## monoclinic CdHgP₄ (Pc, monoclinic)
r²SCAN results
magnetization M: 0.00 μB/atom

## Sc2Mg6N (P-31m)
r²SCAN results
magnetization M: 0.00 μB/atom

## cubic Ga₂CaO₄ (Fd3̄m, cubic)
r²SCAN results
magnetization M: 0.00 μB/atom

## NaGaGe3 (Pnma)
rev-vdW-DF2 results
magnetization M: 0.00 μB/atom

## hexagonal WSbI (P6₃mc, hexagonal)
r2SCAN+rVV10 results
magnetization M: 0.00 μB/atom

## tI-Sn₅ZnNa₂
r²SCAN results
magnetization M: 0.00 μB/atom

## NbP2 (C2/m)
r²SCAN results
magnetization M: 0.00 μB/atom

## (OF2)(SF6) (P1)
HSE06+D3 results
magnetization M: 0.00 μB/atom